We ran transition-state theory on optB88-vdW//r2SCAN+rVV10 (no better than guessing on published processes) on the initial uptake of (2,4-dimethylpentadienyl)(ethylcyclopentadienyl)ruthenium after the inhibitor bis(dimethylamino)dimethylsilane (100 Pa; a layer with a one-molecule gap in each cell wherever it stays, which leaves SiOCH with none) on adsorbate-free Cu(111) against model SiOCH (methylated a-SiO₂, 2.8 Si-bound CH₃ and 1.4 OH per square nanometre) (precursor pressure of 10 Pa) (remark: r2SCAN+rVV10 missed its lab check on sticking probabilities; first steps on ideal surfaces, not a film's selectivity; one patch of a glass that a learned potential made; the limits are for a further step that takes 1 s or no time; the slab may have a lower form; this approach missed its lab check on selectivity; uptake on Cu(111) may be too high; uptake on SiOCH may be too low) and found that its lower limit of log10 of the uptake rate on Cu(111) over that on SiOCH (150 °C) is 1.7 and its upper limit of log10 of the uptake rate on Cu(111) over that on SiOCH (150 °C) is 3.2.